Computed values

[r²SCAN] Nb14AlSn in P4/mmm: unscreened Drude plasma energy = 4.64 eV, minimum unscreened plasma energy over polarizations = 4.51 eV, lowest plasmon excitation energy = 20.46 eV, localised surface plasmon Q factor (−ε1/ε2) for 633 nm light = 0.30, solar energy absorption of an opaque layer = 35 %, light transmittance τv of a 10 nm layer = 20 %
[r²SCAN] Ce₆Pd₆P₁₇ in I4̄3m: unscreened Drude plasma energy = 1.44 eV, lowest plasmon excitation energy = 16.38 eV, solar energy absorption of an opaque layer = 56 %, light transmittance τv of a 10 nm layer = 24 %, ⟨ε2^inter⟩ (800–2500 nm) = 10
[r²SCAN] TaRu2Pt in P4/mmm: unscreened Drude plasma energy = 5.89 eV, minimum unscreened plasma energy over polarizations = 5.24 eV, lowest plasmon excitation energy = 13.59 eV, solar energy absorption of an opaque layer = 38 %, light transmittance τv of a 10 nm layer = 10 %, width of the hyperbolic region = 0.00 eV
[r²SCAN+U] Sr₂CuRuO₆ in I4/m: unscreened Drude plasma energy = 1.48 eV, minimum unscreened plasma energy over polarizations = 1.30 eV, solar energy absorption of an opaque layer = 73 %, light transmittance τv of a 10 nm layer = 52 %, width of the hyperbolic region = 0.00 eV, ⟨ε2^inter⟩ (800–2500 nm) = 2.6
[r²SCAN] Mg₂RhCu₂ in R3̄m: unscreened Drude plasma energy = 5.81 eV, lowest plasmon excitation energy = 13.00 eV, localised surface plasmon Q factor (−ε1/ε2) for 633 nm light = 0.76, solar energy absorption of an opaque layer = 34 %, light transmittance τv of a 10 nm layer = 32 %, width of the hyperbolic region = 0.00 eV
[r²SCAN] Ta₃V₈Al in P3m1: unscreened Drude plasma energy = 2.71 eV, minimum unscreened plasma energy over polarizations = 1.55 eV, lowest plasmon excitation energy = 20.03 eV, solar energy absorption of an opaque layer = 37 %, light transmittance τv of a 10 nm layer = 15 %, width of the hyperbolic region = 0.00 eV
[r²SCAN+rVV10] CaAuBi₂ in P4/nmm: unscreened Drude plasma energy = 4.79 eV, minimum unscreened plasma energy over polarizations = 3.89 eV, lowest plasmon excitation energy = 12.53 eV, localised surface plasmon Q factor (−ε1/ε2) for 633 nm light = 0.40, solar energy absorption of an opaque layer = 32 %, light transmittance τv of a 10 nm layer = 27 %
[r²SCAN] HfAgIn in Cmcm: unscreened Drude plasma energy = 3.83 eV, minimum unscreened plasma energy over polarizations = 2.66 eV, lowest plasmon excitation energy = 12.47 eV, solar energy absorption of an opaque layer = 44 %, light transmittance τv of a 10 nm layer = 19 %, width of the hyperbolic region = 0.00 eV
[r²SCAN] PdInSn₂ in P2₁/m: unscreened Drude plasma energy = 5.88 eV, minimum unscreened plasma energy over polarizations = 5.53 eV, lowest plasmon excitation energy = 12.72 eV, localised surface plasmon Q factor (−ε1/ε2) for 633 nm light = 0.64, solar energy absorption of an opaque layer = 27 %, light transmittance τv of a 10 nm layer = 15 %
[r²SCAN] SrCa₄Pd in Immm: unscreened Drude plasma energy = 2.65 eV, minimum unscreened plasma energy over polarizations = 2.46 eV, lowest plasmon excitation energy = 4.48 eV, width Δ(ħω) of the transparency band above the plasmon = 0.00 eV, localised surface plasmon Q factor (−ε1/ε2) for 633 nm light = 1.8, solar energy absorption of an opaque layer = 28 %
[r²SCAN] La2Pd3Ge3 in Pmmn: unscreened Drude plasma energy = 3.60 eV, minimum unscreened plasma energy over polarizations = 2.80 eV, lowest plasmon excitation energy = 12.99 eV, solar energy absorption of an opaque layer = 47 %, light transmittance τv of a 10 nm layer = 41 %, width of the hyperbolic region = 0.00 eV
[r²SCAN] Ca3Pd2Cu7 in R-3m: unscreened Drude plasma energy = 4.79 eV, lowest plasmon excitation energy = 8.55 eV, localised surface plasmon Q factor (−ε1/ε2) for 633 nm light = 0.62, solar energy absorption of an opaque layer = 33 %, light transmittance τv of a 10 nm layer = 38 %, width of the hyperbolic region = 0.00 eV
[r²SCAN] HfFe₂Al₁₀ in Cmcm: unscreened Drude plasma energy = 1.83 eV, minimum unscreened plasma energy over polarizations = 1.74 eV, lowest plasmon excitation energy = 17.58 eV, solar energy absorption of an opaque layer = 41 %, light transmittance τv of a 10 nm layer = 14 %, width of the hyperbolic region = 0.00 eV
[r²SCAN] MgRuIr₆ in P4/mmm: unscreened Drude plasma energy = 5.74 eV, minimum unscreened plasma energy over polarizations = 4.47 eV, localised surface plasmon Q factor (−ε1/ε2) for 633 nm light = 0.45, solar energy absorption of an opaque layer = 25 %, light transmittance τv of a 10 nm layer = 8 %, width of the hyperbolic region = 0.00 eV
[r²SCAN] Ni₂AgIn₂ in P4/mbm: unscreened Drude plasma energy = 5.08 eV, minimum unscreened plasma energy over polarizations = 4.60 eV, lowest plasmon excitation energy = 11.46 eV, solar energy absorption of an opaque layer = 43 %, light transmittance τv of a 10 nm layer = 23 %, width of the hyperbolic region = 0.00 eV
[r²SCAN] LuNi4Sn in F-43m: unscreened Drude plasma energy = 3.08 eV, solar energy absorption of an opaque layer = 42 %, light transmittance τv of a 10 nm layer = 23 %, ⟨ε2^inter⟩ (800–2500 nm) = 41